First-principles data

r2SCAN+rVV10 run on Y6SbTe3S2 (C2/m) finished: E_f = -1.8 eV atom⁻¹
r2SCAN+SOC run on SnRh5 (Cmmm), (010) slab, 11.6 Å slab finished: workfunction = 4.9 eV
rVV10 run on 1T-hafnium ditelluride (P-3m1), Ni replacing Hf, 1/9 substitution finished: substitution energy = 2.8 eV
HSE06 run on InY3Mg2 (P-3m1) (remark: doubtful: it includes the strain energy of another functional's geometry) finished: E_f = -0.3 eV atom⁻¹
vdW-DF-C09 run on Zn2Cu4Si2TeSe7 (P1), pair in the close arrangement (remark: doubtful: it includes the strain energy of another functional's geometry) finished: pair interaction energy (negative = attractive) = 0.131 eV
HSE06 run on CuMg2Ca2P3 (P63/mmc), neutral Mg on the Cu site, supercell size: 48 atoms (remark: doubtful) finished: computed largest gap near EF = 1.070 eV
PBEsol run on Zn3Sc4Si (R-3m), (10-10) slab, 6.7 Å slab finished: workfunction = 3.6 eV
BEEF-vdW run on delafossite CuScO2 (R-3m), As replacing Cu, 1/7 substitution (remark: doubtful: differences from other cells or methods may come from unequal k-meshes, smearings or other settings) finished: maximum spin magnetic moment on a single atom = 0.498 μB